* amorphous InGaZnO4 quenched at 270 K/ps, Zn atom (bonded to 3 O; 3.46 Å from the defect) at interstitial H (charge -1; as H on metal; nearest metals In at 1.7 Å, Zn at 3.0 Å, Ga at 3.2 Å, Zn at 3.4 Å and Zn at 3.5 Å): r²SCAN (remark: such values missed their lab check; a learned potential made the glass; usually not the lowest form at this charge) C_Q (e²qQ/h) of ⁶⁷Zn 55.8 MHz, electric-field-gradient (EFG) asymmetry η 0.30
* Ce-substituted Pca2₁ HfO2, 12.5% of cation sites, (001) film at +2% biaxial strain, one quasi-random Hf28Ce4O64 cell, single domain, axis 1 the long one and 3 along the polarization as counted from fluorite: PBEsol (remark: not checked against measurements) elastic constant C44 80 GPa, elastic constant C55 62 GPa, elastic constant C66 95 GPa
* gaseous Sn(NEtMe)2, name: bis(ethylmethylamido)tin: ωB97X-D3(BJ) Sn partial atomic charge (Hirshfeld) 0.34 e, Hirshfeld charge on each ethylmethylamido ligand -0.17 e
* isolated neutral Ga–Bi atom pair, lowest electronic state found: scalar-relativistic r²SCAN E(HOMO) at a distance of 1.4 Å -6.36 eV, E(HOMO) at a distance of 1.5 Å -6.16 eV, E(HOMO) at a distance of 1.6 Å -5.97 eV, E(HOMO) at a distance of 1.8 Å -5.63 eV, E(HOMO) at a distance of 2 Å -5.34 eV, E(HOMO) at a distance of 2.2 Å -5.03 eV